Within DFT-LDA, cubic double perovskite Ba2CaOsO6 (at 12 GPa) is found to have an average DOS within approximately ±0.2 eV of the Fermi level of 0.635 states/eV per atom, a spin polarization near the Fermi level of 12.71 % and a highest spin magnetic moment among all atomic sites of 0.260 μ_B.
Within DFT-LDA, CrMnO4 (Cmmm) (at 5 GPa) is found to have an average DOS within approximately ±0.2 eV of the Fermi level of 0.481 states/eV per atom, a spin polarization near the Fermi level of -56.10 % and a highest spin magnetic moment among all atomic sites of 2.008 μ_B.
Within DFT (r2SCAN), TiGe (P63/mmc, hexagonal) is found to have an average DOS within approximately ±0.2 eV of the Fermi level of 0.346 states/eV per atom and a mean Fermi speed of 4.094 10⁵ m/s.
InBi (P4/nmm, tetragonal) was studied in DFT (PBEsol), where its average DOS within approximately ±0.2 eV of the Fermi level equals 0.281 states/eV per atom and its mean Fermi speed equals 6.708 10⁵ m/s.